DFT results

PET-OMat-S (machine-learned potential) gives GeSi2O6 (space group C2, No. 5) (+2% uniaxial strain along [100]) a strain energy per atom of 1.162 meV atom⁻¹ and a stress along the uniaxial loading direction (positive for tension) of 1.370 GPa.